Simulation summary

DFT-PBE predicts that SnSi4C5 [I-4] has a calculated energy gap of 1.63 eV.

PBE0@PBE predicts that Li2NbPS6 [R3, No. 146] has a calculated energy gap of 2.09 eV.

DFT-PBEsol predicts that GeHfN8Si4 [I-4, No. 82] has a calculated energy gap of 2.51 eV.

PW91 predicts that NiSi4Ti [F222, No. 22] (at 5 GPa) has a calculated energy gap of 0.00 eV.

GW (G0W0 from PBE) predicts that AlAs2Ga2Sb [I-4m2, No. 119] has a calculated energy gap of 0.85 eV.

SCAN gives Ba3O9SrTa2 [P6_3/mmc, No. 194] a calculated energy gap of 4.38 eV.

DFT-r2SCAN predicts that Au4CoIn2Sn [Pmm2, No. 25] has a calculated energy gap of 0.00 eV.

DFT-PBE predicts that Hg5Se2Te3 [R-3m, No. 166] (on the lattice of Cd5Se2Te3) has a calculated energy gap of 0.00 eV.